Simulation summary

K2 S3 [#36] by PET-MAD-S 1.6 (machine-learned potential) => lowest zone-center optical phonon frequency (negative if imaginary) 60.06 cm⁻¹
Ag1 I1 O4 [#121], -1% isotropic strain within the (001) plane by vdW-DF => lowest zone-center optical phonon frequency (negative if imaginary) 61.82 cm⁻¹
calcite-type GaBO3 by PBEsol => lowest zone-center optical phonon frequency (negative if imaginary) 214.0 cm⁻¹
Nb1 Si2 [#139], at the lattice parameters of MoSi2 by PBE => lowest zone-center optical phonon frequency (negative if imaginary) 302.4 cm⁻¹
Al1 Ga2 Sb3 [#119], -3% isotropic strain within the (001) plane by MACE-MPA-0 (machine-learned potential) => lowest zone-center optical phonon frequency (negative if imaginary) 54.10 cm⁻¹
Ga2 In2 S1 Se3 [#156] by MACE-MPA-0+D3(BJ) (machine-learned potential) => lowest zone-center optical phonon frequency (negative if imaginary) 19.35 cm⁻¹
C1 N1 Ti1 V1 [#123] by PBEsol => lowest zone-center optical phonon frequency (negative if imaginary) 258.5 cm⁻¹
Cd1 O3 Sn1 [#155], +3% isotropic strain within the (0001) plane by r2SCAN => lowest zone-center optical phonon frequency (negative if imaginary) 73.49 cm⁻¹